DFT results

Task: estimate the r²SCAN result for ordered Hf0.5Zr0.5Ni5 (Pmmm).
Answer: Hf 5d projected DOS at the Fermi level (states/eV per Hf atom) 0.47, Zr 4d projected DOS at the Fermi level (states/eV per Zr atom) 0.56 and Ni 3d projected DOS at the Fermi level (states/eV per Ni atom) 0.74

Q: What does r²SCAN give for La2NiGe3 (Pmm2)?
A: The La 5d projected DOS at the Fermi level (states/eV per La atom) is 0.60, the La 4f projected DOS at the Fermi level (states/eV per La atom) is 0.054, the Ni 3d projected DOS at the Fermi level (states/eV per Ni atom) is 0.32, the Ge 4s projected DOS at the Fermi level (states/eV per Ge atom) is 0.018 and the Ge 4p projected DOS at the Fermi level (states/eV per Ge atom) is 0.13.

Q: What does r²SCAN give for VFe9Al2 (P4/mmm)?
A: The V 3d projected DOS at the Fermi level (states/eV per V atom) is 0.67, the Fe 3d projected DOS at the Fermi level (states/eV per Fe atom) is 0.38 and the Al 3p projected DOS at the Fermi level (states/eV per Al atom) is 0.21.

Q: What does r²SCAN give for Fe2Pd9Sb (P4/mmm)?
A: The Fe 3d projected DOS at the Fermi level (states/eV per Fe atom) is 0.42, the Pd 4d projected DOS at the Fermi level (states/eV per Pd atom) is 0.49, the Sb 5s projected DOS at the Fermi level (states/eV per Sb atom) is 0.034 and the Sb 5p projected DOS at the Fermi level (states/eV per Sb atom) is 0.45.

Task: estimate the r²SCAN result for ZrPd3In2 (P4/mmm).
Answer: Zr 4d projected DOS at the Fermi level (states/eV per Zr atom) 0.48, Pd 4d projected DOS at the Fermi level (states/eV per Pd atom) 0.12, In 5s projected DOS at the Fermi level (states/eV per In atom) 0.052 and In 5p projected DOS at the Fermi level (states/eV per In atom) 0.26

Q: What does r²SCAN give for Hf3CS3 (P21/m)?
A: The Hf 5d projected DOS at the Fermi level (states/eV per Hf atom) is 0.35, the C 2p projected DOS at the Fermi level (states/eV per C atom) is 0.037 and the S 3p projected DOS at the Fermi level (states/eV per S atom) is 0.065.

Task: estimate the r²SCAN+rVV10 result for Sr3Au4Sb4 (Immm).
Answer: Sr 4d projected DOS at the Fermi level (states/eV per Sr atom) 0.19, Au 5d projected DOS at the Fermi level (states/eV per Au atom) 0.079, Sb 5s projected DOS at the Fermi level (states/eV per Sb atom) 0.037 and Sb 5p projected DOS at the Fermi level (states/eV per Sb atom) 0.37

Task: estimate the r²SCAN result for HfZrAl (P63/mmc).
Answer: Hf 5d projected DOS at the Fermi level (states/eV per Hf atom) 0.95, Zr 4d projected DOS at the Fermi level (states/eV per Zr atom) 1.24 and Al 3p projected DOS at the Fermi level (states/eV per Al atom) 0.21